First-principles data

Compound & Symmetry & System & Method & Result \\
\hline
Zr$_{6}$FeBi$_{2}$ & P31m & neutral Zr$_{Bi}$, 27-atom cell & r2SCAN+SOC & near-Fermi-level density of states (DOS, window half-width ≈ 0.4 eV) 0.972 states/eV per atom \\
Pt$_{6}$Ni$_{5}$P (001) surface & Immm & 5.7 Å film & DFT-PBEsol & near-Fermi-level density of states (DOS, window half-width ≈ 0.2 eV) 1.431 states/eV per atom; spin polarization near the Fermi level -54.62 %; maximum local spin moment 0.787 μB \\